With HSE06, we obtain for the BaSr₂Cu(112̄0) surface (R3̄m) (thickness t = 8.7 Å) (remark: doubtful: it includes the strain energy of another functional's geometry) a surface formation energy of 0.42 J/m^2.

With r²SCAN, we obtain for the CeNi₂P₂(100) surface (I4/mmm) (thickness t = 7.8 Å) (remark: doubtful: it includes the strain energy of another functional's geometry) a surface formation energy of 1.50 J/m^2.

With r²SCAN, we obtain for the Rb₂Hg₂SnI₄(101) surface (I4/mmm) (thickness t = 18.8 Å) a surface formation energy of 0.10 J/m^2.

With HSE06, we obtain for the MgCdZnSe₃(101̄0) surface (P6₃mc) (thickness t = 3.6 Å) a surface formation energy of 0.27 J/m^2.

With PET-OMat-S (machine-learned potential), we obtain for the HfTa₅Mn₆(010) surface (Cmmm) (thickness t = 19.4 Å) a surface formation energy of 2.77 J/m^2.

Calculations on the (11-20) surface of CaHgI2 (R-3m) (19.7 Å film) with HSE06 yield a surface formation energy of 0.16 J/m^2.

Calculations on the Pt₂Ag₅(100) surface (C2/m) (thickness t = 8.9 Å) with PBEsol yield a surface formation energy of 1.79 J/m^2.

With PBEsol, we obtain for the RbCuO₂(100) surface (Cmcm) (thickness t = 7.3 Å) a surface formation energy of 0.25 J/m^2.